Computed values

We ran CHGNet 0.3.0 (machine-learned potential) on CoRu5Sn6 [C2/m] (-1.2% biaxial strain in the (001) plane) and found that its strain energy is 1.720 meV per atom and its mean in-plane stress (negative in compression) is -1.150 GPa. When MgTiPt4Ga2 [Amm2] is calculated with r2SCAN, the D_calc is 13.33 g/cm³, the average nearest-neighbor distance is 2.604 angstrom, the a is 7.187 angstrom, the length of lattice vector b is 2.925 angstrom, the cell length c is 11.75 angstrom and the mean bond length between the Ti site and its 13 nearest neighbours is 2.845 angstrom. We ran PBEsol on BaSrCdP2 [Cmc2_1] and found that its atomic volume is 27.6 Å³/atom. We ran optB88-vdW on Au2CuPbTe4 [I-42m] and found that its calculated electronic band gap is 0.00 eV. When CrIr2 [Cmcm] is calculated with PBEsol+DMFT, the largest long-lived d-shell local moment in the paramagnetic state is 0.225 μB, the maximum instantaneous local moment of a d shell is 2.050 μB and the mass enhancement factor is 1.152. We ran PBEsol on MnFeCoPt [I-4m2] (on the lattice of MnFeCoNi) and found that its aggregate compressional wave velocity VP is 6.774 km/s, its transverse sound velocity vt of the polycrystalline aggregate is 3.609 km/s and its Debye temperature from elastic constants is 550.6 K. We ran WC on Pd8Zn2Sb [C2/m] (remark: doubtful: it includes the strain energy of another functional's geometry) and found that its heat of formation is -0.39 eV atom⁻¹. When PbSrBiSbO6 [F-43m] (in the BaSrBiSbO6 lattice) is calculated with HSE06, the calculated electronic band gap is 2.26 eV. When Fe5BPb2 [I4/mcm] is calculated with PBEsol+DMFT, the largest long-lived d-shell local moment in the paramagnetic state is 2.147 μB, the maximum instantaneous local moment of a d shell is 2.501 μB and the mass enhancement factor is 4.359. We ran MACE-MPA-0 (machine-learned potential) on NaLu2NbO6 [P2_1/c] (remark: doubtful: the cell is unstable against strain in DFT) and found that its Hill-averaged shear modulus GH is 52.26 GPa, its Hill Young's modulus EH is 133.5 GPa, its Poisson's ratio νH in the Hill approximation is 0.277, its aggregate compressional wave velocity VP is 4.869 km/s, its transverse sound velocity vt of the polycrystalline aggregate is 2.703 km/s and its Debye temperature from elastic constants is 380.8 K. When K2MgCl2I2 [I4/mmm] is calculated with GW (G₀W₀@PBEsol), the threshold energy for strong absorption (10 per micrometer) is 7.126 eV, the R(589 nm) is 6.886 %, the index of refraction at 589 nm is 1.712, the imaginary part of the refractive index at 589 nm is 0.000, the index of refraction at 193 nm is 2.084 and the imaginary part of the refractive index at 193 nm is 0.079. We ran HSE06 on Cu4In4Se7S [Imm2] and found that its calculated electronic band gap is 0.78 eV. When Nb2TaSiGe5 [C2] (+2.4% biaxial strain parallel to (001)) is calculated with LDA, the D(E) averaged from about 0.2 eV below to about 0.2 eV above EF is 0.388 states/eV per atom. As measured, unstrained HgSe (zinc blende, F-43m) has an electron mass of 0.03 m_e. When HgSe [P3221] (+2.4% uniaxial strain along [1-100], other dimensions held) is calculated with TASK, the electron effective mass is 0.53 m₀. We ran optPBE-vdW on Cu2ZnGeS3Te [Aem2] (remark: doubtful: it includes the strain energy of another functional's geometry) and found that its total-energy difference E − E(ordered Cm) is 2.440 meV per atom. When ZrRhPdCu [Pmmm] is calculated with PBEsol, the transverse sound velocity vt of the polycrystalline aggregate is 2.925 km/s and the Debye temperature from elastic constants is 396.6 K.